r2SCAN+rVV10 run on free-standing (110) slab of monoclinic (P21/c) HfO2 with 8 cation layers, H2O coverage of 4 per 38 Å² on each side (remark: not checked against measurements) finished: ⟨dM–OH⟩ for surface μ_3-OH = 2.24 Å, mean Bader charge qB of surface OH species shared by 3 metal centres = -0.70 e, average net Bader charge of surface H2O not coordinated to any cation = 0.00 e, mean surface M–(μ_1-H2O) distance = 2.20 Å, mean QTAIM charge of surface H2O with 1 nearest-neighbour cation = -0.01 e
r2SCAN+rVV10 run on slab model of the tetragonal ZrO2 (100) surface (P42/nmc, free-standing, 8 cation layers), indexing cell 3.6 Å × 3.6 Å × 5.2 Å, HF uptake of 3 per 37 Å² per side (remark: not checked against measurements; it may have no barrier to the lower form; sensitive to the arrangement of H; only metastable) finished: average bond length d of OH with 3 cation neighbors on the higher-vacuum-level side = 2.31 Å, mean q_Bader of OH bound to 3 cations (face with higher E_vac) = -0.69 e, average bond distance d_avg on the higher-vacuum-level face for H2O coordinated by 1 cation = 2.34 Å, average H2O Bader charge on the termination with the higher vacuum level (species bound to 1 cation) = 0.04 e